First-principles data

| Formula | Space group | System | Functional | Remark | Result |
|---|---|---|---|---|---|
| Fe2Co3Ag3 | P4mm | +1.2% uniaxial strain along [100] | SevenNet-0 (machine-learned potential) | - | energy relative to the unstrained cell 0.374 meV/atom; uniaxial stress, positive in tension 0.740 GPa |
| monoclinic ordered Ge₀.₅Si₀.₅O₂ | C2 | (001)-plane biaxial strain: -1.6% | PBE | - | energy relative to the unstrained cell 1.795 meV/atom; mean in-plane stress, positive in tension -1.157 GPa |
| monoclinic O₅TiW | Pm | (001) in-plane biaxial strain of +2%, no out-of-plane cell relaxation | PET-OMat-S (machine-learned potential) | - | energy relative to the unstrained cell 15.41 meV/atom; mean in-plane stress, positive in tension 9.573 GPa |
| orthorhombic Bi₂Na₂S₃Se | Imm2 | [010] axis strained by -3.6%, remaining dimensions unchanged | PET-OMat-S (machine-learned potential) | - | energy relative to the unstrained cell 13.54 meV/atom; uniaxial stress, positive in tension -5.259 GPa |
| cubic ZnO (zinc monoxide) | F4̄3m | (111)-plane biaxial strain: +2% | PET-MAD-S 1.6 (machine-learned potential) | - | energy relative to the unstrained cell 7.045 meV/atom; mean in-plane stress, positive in tension 4.863 GPa |
| 4H-Ge | P63/mmc | -2.4% biaxial strain in the (0001) plane | RPBE | - | energy relative to the unstrained cell 13.13 meV/atom; mean in-plane stress, positive in tension -3.629 GPa |
| tetragonal Ca₆GeO₂Sn | P4/mmm | (001) in-plane biaxial strain of +2.4%, no out-of-plane cell relaxation | LDA | - | energy relative to the unstrained cell 11.36 meV/atom; mean in-plane stress, positive in tension 3.466 GPa |
| tetragonal Pb₄PtRh | I422 | [001]–[110] shear strain: +4.5% | PET-OMAD-S (machine-learned potential) | - | energy relative to the unstrained cell 2.614 meV/atom; shear stress 0.869 GPa |
| trigonal Co₂IrNi | P3m1 | +0.5% strain applied along the [11̄00] axis | PET-OMat-S (machine-learned potential) | - | energy relative to the unstrained cell 0.290 meV/atom; uniaxial stress, positive in tension 1.526 GPa |
| monoclinic SSeW | Pm | (001)-plane biaxial strain: -2.4% | PBE+D3(BJ) | - | energy relative to the unstrained cell 18.70 meV/atom; mean in-plane stress, positive in tension -6.981 GPa |
| Ni4GeSi3 | R3 | -1% biaxial strain in the (11-20) plane | MACE-MPA-0 (machine-learned potential) | - | energy relative to the unstrained cell 1.874 meV/atom; mean in-plane stress, positive in tension -2.570 GPa |
| Mg4MnO5 | I4/mmm | +1% biaxial strain in the (001) plane | rigid-ion Morse (force field) | - | energy relative to the unstrained cell 1.782 meV/atom; mean in-plane stress, positive in tension 2.852 GPa |
| hexagonal Ga₃NO₃ | P6₃/m | (101̄0)-plane biaxial strain: +2.4% | PBEsol | - | energy relative to the unstrained cell 9.341 meV/atom; mean in-plane stress, positive in tension 4.860 GPa |
| orthorhombic GeO₈SiSn₂ | Cmm2 | (010)-plane biaxial strain: -3.6% | rigid-ion Morse (force field) | - | energy relative to the unstrained cell 51.59 meV/atom; mean in-plane stress, positive in tension -23.73 GPa |
| trigonal NbS₃Se₃Sn₂ | P3m1 | (0001)-plane biaxial strain: -4.5% | LDA | doubtful: it includes the strain energy of another functional's geometry | energy relative to the unstrained cell 35.23 meV/atom |
| rhombohedral ordered CoGe₀.₂₅Si₀.₇₅ | R3 | [0001]–[112̄0] shear strain: +1.5% | PBEsol | - | energy relative to the unstrained cell 0.883 meV/atom; shear stress 1.732 GPa |